First-principles data

| formula | space group | method | remark | maximum zone-center phonon frequency (no LO-TO splitting) [1/cm] |
|---|---|---|---|---|
| Ag2HgGeSe3Te | Cm | MACE-MPA-0 (machine-learned potential) | without LO-TO splitting | 218 |
| K2MgSnTe4 | I-42m | PBEsol | without LO-TO splitting | 248 |